Computed values

At the SevenNet-0 (machine-learned potential) level, BeLiVO4 in I-4 (+0.75% biaxial strain in the (100) plane) shows a volume per atom of 11.8 Å^3/atom.